Calculated properties

Task: estimate the r2SCAN+rVV10 result for Ba2SrLaSe4 [P2/m].
Answer: permittivity at 633 nm (ε1) 2.9 and permittivity at 633 nm (ε2) 0.50